DFT results

r2SCAN+U gives CrFeTeO₆ in P4₂nm a modulus of rigidity (G) of 108 GPa and an E-modulus of 277 GPa.

r2SCAN+U gives V₄LiO₁₀ in P1 a modulus of rigidity (G) of 20 GPa and an E-modulus of 48 GPa.